Calculated properties

amorphous mixed oxide of indium, gallium and zinc in the atomic proportions 3:2:1, hydroxyl's O at interstitial H (charge +1); r2SCAN with half a core hole (remark: such values missed their lab check; a learned potential made the glass; some sites include a lasting rearrangement of the glass); scatter (1σ) of the centroid of the O K-edge absorption (over 32 sites): 0.25 eV; centroid of the O K-edge absorption (over 528 to 548 eV, with 1 eV broadening, calibrated to ZnO's measured peak, mean over the 3 sites where it's bonded to 1 Ga and 1 Zn): 540.07 eV; centroid of the O K-edge absorption (over 528 to 548 eV, with 1 eV broadening, calibrated to ZnO's measured peak, mean over the 4 sites where it's bonded to 2 In): 539.90 eV; centroid of the O K-edge absorption (over 528 to 548 eV, with 1 eV broadening, calibrated to ZnO's measured peak, mean over the 8 sites where it's bonded to 2 In and 1 Ga): 540.12 eV; centroid of the O K-edge absorption (over 528 to 548 eV, with 1 eV broadening, calibrated to ZnO's measured peak, mean over the 4 sites where it's bonded to 2 In and 1 Zn): 539.95 eV; centroid of the O K-edge absorption (over 528 to 548 eV, with 1 eV broadening, calibrated to ZnO's measured peak, mean over the 5 sites where it's bonded to 1 In and 1 Ga): 540.19 eV